With r2SCAN meta-GGA, we obtain for Ag-doped Σ9 (114)[1-10] symmetric tilt grain boundary of fcc Cu (X_Cu substitutional at the GB, distance to GB plane 3.2 Å, one X atom per 1.08 nm²) (remark: this method missed its lab check) a segregation energy relative to a substitutional site in bulk Cu (negative = favorable segregation) of 0.01 eV.